Simulation summary

Calculations on a 2D sheet of ScSbSeTe2 with HSE06 hybrid DFT yield an E_vac − E_CBM of 4.43 eV.
With DFT (PBE), we obtain for rhombohedral ordered Cd0.5Zn0.5SnO3 (R3) an effective mass of electrons of 0.17 m_e.
Calculations on a neutral Te-on-Se antisite in Ga2TeSe (P63mc) (72-atom cell, from the pure elements) with r²SCAN+D3(BJ) yield a formation energy of 0.42 eV.
Calculations on MnP-type platinum silicide (0 1 0) (film thickness 7.2 Å) with optB88-vdW yield a N(E) within ~0.2 eV of E_F of 0.379 states/eV per atom.
Calculations on a neutral Ga-on-Al antisite defect (site 3 of 5) in triclinic GaAl5P6 (P1) (supercell size: 48 atoms, reference: pure elements) with r2SCAN meta-GGA yield a formation energy of 0.46 eV.
With HSE06 hybrid DFT, we obtain for cubic Cu4OS (1 1 0) (P-43m) (film thickness 9.6 Å) (remark: doubtful: the step to a band edge, which was taken from another method's bands, may not hold here) an IP of 6.08 eV.
With DFT (PBEsol), we obtain for tetragonal NiCuAl (I4mm) (remark: without LO-TO splitting) a maximum zone-center phonon frequency (no LO-TO splitting) of 318 cm⁻¹.
Calculations on orthorhombic ordered Si0.5Ge0.5O2 (Cmmm) with PET-OMAD-S (machine-learned potential) yield a mean atomic volume of 8.6 Å³/atom.
Calculations on the (11-20) surface of rhombohedral Ga2S3 (gallium(III) sulfide) (R-3) (film thickness 6.2 Å) with DFT (PBEsol) (remark: doubtful: the cells may differ in a second way, such as a distortion that only some of them made, so their differences needn't come from the stated change) yield a calculated E_g^dir of 2.330 eV. As measured, bulk Ga2S3 (Cc) has a band gap of 3.2 eV.
With DFT-LDA, we obtain for a thin (100)-oriented layer of AlCu (approximately 11 Å thick, with Ti on the outermost Al sites) a magnetization M of 0.00 Bohr magnetons per atom.
Calculations on orthorhombic ordered Mg0.5Zn0.5Ge2O5 (Amm2) with DFT (PBE) yield a mean atomic volume of 11.1 Å³/atom.
Calculations on the neutral Li interstitial in orthorhombic Al3N2P (Imm2) (supercell of 30 atoms) with DFT (PBE) (remark: doubtful) yield a net magnetic moment of the simulation cell (spin only) of 0.180 Bohr magnetons and a largest local magnetic moment (spin contribution) of 0.002 Bohr magnetons.